## Ta3N5 in Cmcm, As on N's site, on the 8f site with 4 Ta neighbours at a mean 2.12 Å
HSE06 results
remark: this charge state isn't settled
shortest As–N bond length, q = +3: 1.93 Å
off-center distance of the As dopant, charge state +3: 2.24 Å
shortest As–N bond length, q = 0: 1.99 Å
off-center distance of the As dopant, charge state 0: 2.07 Å

## β-Si3N4 in P63/m, interstitial As
HSE06 results
shortest As–N bond length, q = +3: 2.35 Å
shortest As–N bond length, q = +2: 2.45 Å
shortest As–N bond length, q = +1: 2.50 Å
shortest As–N bond length, q = 0: 2.14 Å
shortest As–N bond length, q = -1: 2.14 Å
shortest As–Si bond length, q = -3: 2.34 Å